DFT results

formula  system  functional  remark  result
an extra C atom in amorphous Ta4N5  in one cell, at the highest saddle of the easiest endless path, with nearby atoms N 1.44, Ta 2.03, Ta 2.16, Ta 2.26, Ta 2.44 Å away, without zero-point energy  PBEsol on rescaled r2SCAN geometries  not checked against measurements; for H in metallic glasses such barriers are mostly above the measured ones; a learned potential made the glass  activation energy of permeation (per atom, from diamond) 2.91 eV
one hydrogen atom introduced into the amorphous Ti35Si22N43 structure  in one cell, at the highest saddle of the easiest endless path, with nearby atoms Si 1.89, Ti 2.20, Ti 2.37, Ti 2.49, Ti 2.78 Å away, without zero-point energy  DFT (r2SCAN)  not checked against measurements; for H in metallic glasses such barriers are mostly above the measured ones; a learned potential made the glass  Ea,perm (per atom, vs. H2 gas) 0.87 eV; energy barrier to diffusion E_diff 1.12 eV
one hydrogen atom introduced into the amorphous Ti37Al27C36 structure  averaged over structural models, ZPE neglected  PBEsol on rescaled r2SCAN geometries  not checked against measurements; for H in metallic glasses such barriers are mostly above the measured ones; a learned potential made the glass  Ea,perm (per atom, vs. H2 gas) 0.39 eV; energy barrier to diffusion E_diff 0.94 eV
one chlorine atom introduced into the amorphous Ta2N structure  in one cell, at the highest saddle of the easiest endless path, with nearby atoms Ta 2.33, Ta 2.45, Ta 2.54, N 2.55, N 2.59, Ta 2.77, Ta 2.79 Å away, without zero-point energy  PBEsol on rescaled r2SCAN geometries  not checked against measurements; a saddle's energy may be too low, if the glass itself settled; an unconverged hop may be higher; for H in metallic glasses such barriers are mostly above the measured ones; a learned potential made the glass  Ea,perm (per atom, vs. Cl2 gas) 2.00 eV
one oxygen atom introduced into the amorphous W2N structure  single supercell, highest TS on the easiest percolation path, d(W) = 1.96, 2.03, 2.05 Å, w/o ZPE  PBEsol on rescaled r2SCAN geometries  not checked against measurements; a cell of the glass isn't fully settled; one hop may have a higher saddle; for H in metallic glasses such barriers are mostly above the measured ones; a learned potential made the glass  permeation activation energy (per atom, referenced to gas-phase triplet O2) -0.99 eV; energy barrier to diffusion E_diff 2.03 eV
an extra O atom in amorphous Ti37Al27C36  in one cell, at the highest saddle of the easiest endless path, with nearby atoms Al 1.80, Al 1.87, Ti 1.96, Ti 2.46 Å away, without zero-point energy  RPBE on rescaled r2SCAN geometries  not checked against measurements; for H in metallic glasses such barriers are mostly above the measured ones; a learned potential made the glass  permeation activation energy (per atom, referenced to gas-phase triplet O2) -2.68 eV
one oxygen atom introduced into the amorphous W2C structure  in one cell, at the highest saddle of the easiest endless path, with nearby atoms W 1.95, W 1.99, W 2.07, W 2.38, W 2.47 Å away, without zero-point energy  PBEsol on rescaled r2SCAN geometries  not checked against measurements; for H in metallic glasses such barriers are mostly above the measured ones; a learned potential made the glass  permeation activation energy (per atom, referenced to gas-phase triplet O2) 0.29 eV; energy barrier to diffusion E_diff 2.19 eV
one hydrogen atom introduced into the amorphous Ta36Si14N50 structure  in one cell, at the highest saddle of the easiest endless path, with nearby atoms Si 1.55, Ta 1.79, N 2.06 Å away, without zero-point energy  RPBE on rescaled r2SCAN geometries  not checked against measurements; a cell of the glass isn't fully settled; for H in metallic glasses such barriers are mostly above the measured ones; a learned potential made the glass  Ea,perm (per atom, vs. H2 gas) 1.14 eV; energy barrier to diffusion E_diff 1.12 eV